First-principles data

orthorhombic Sn2HfSiO8 in Immm, orthorhombic was studied in r2SCAN, where its me* equals 0.33 mₑ.